First-principles data

formula; system; theory; remark; result
the reaction BHF2* → BF2* + H* on Ru(0001); -; rev-vdW-DF2; -; "B-H bond length in the transition state (breaking bond) 1.85 Å; magnitude of the TS imaginary frequency with the slab atoms held fixed 374 cm-1; q_ads(TS), net Bader charge -0.29 e"
fluorine-assisted abstraction BH3* + F* → BH2* + HF* on Mo(110) precovered with 10.7 F per nm²; 1.12 nm² cell; rev-vdW-DF2; "the layer has a lower arrangement that the search missed; the layer rearranges into a higher form than its reference, and a lower one may exist"; "B-H bond length in the transition state (breaking bond) 1.74 Å; TS H···F distance (bond formation) 1.19 Å; magnitude of the TS imaginary frequency with the slab atoms held fixed 1025 cm-1; q_ads(TS), net Bader charge -0.93 e; zero-point energy correction to the forward activation energy -0.12 eV"
the reaction BH2N(C(CH3)(NCH3))(CH3)* → BHN(C(CH3)(NCH3))(CH3)* + H* on Co(0001); -; rev-vdW-DF2; -; "B-H bond length in the transition state (breaking bond) 1.86 Å; magnitude of the TS imaginary frequency with the slab atoms held fixed 657 cm-1; q_ads(TS), net Bader charge -0.68 e; zero-point energy correction to the forward activation energy -0.14 eV"
the reaction BH2* → BH* + H* on W(110); -; rev-vdW-DF2; -; "B-H bond length in the transition state (breaking bond) 1.79 Å; magnitude of the TS imaginary frequency with the slab atoms held fixed 684 cm-1; q_ads(TS), net Bader charge -0.83 e; zero-point energy correction to the forward activation energy -0.07 eV"
the reaction BH3* + F* → BH2* + HF* on Ir(111) precovered with 7.8 F per nm²; 1.03 nm² cell; rev-vdW-DF2; -; "B-H bond length in the transition state (breaking bond) 1.98 Å; TS H···F distance (bond formation) 1.33 Å; magnitude of the TS imaginary frequency with the slab atoms held fixed 1021 cm-1; q_ads(TS), net Bader charge 0.04 e; zero-point energy correction to the forward activation energy -0.11 eV"
the reaction BHN(C(CH3)(NCH3))(CH3)* → BN(C(CH3)(NCH3))(CH3)* + H* on Cu(111); -; rev-vdW-DF2; -; "B-H bond length in the transition state (breaking bond) 1.79 Å; magnitude of the TS imaginary frequency with the slab atoms held fixed 504 cm-1; q_ads(TS), net Bader charge -0.21 e; zero-point energy correction to the forward activation energy -0.13 eV"
the reaction BH2N(C(CH3)(NCH3))(CH3)* → BHN(C(CH3)(NCH3))(CH3)* + H* on Ni(111); -; rev-vdW-DF2; -; "B-H bond length in the transition state (breaking bond) 1.80 Å; magnitude of the TS imaginary frequency with the slab atoms held fixed 637 cm-1; q_ads(TS), net Bader charge -0.16 e; zero-point energy correction to the forward activation energy -0.11 eV"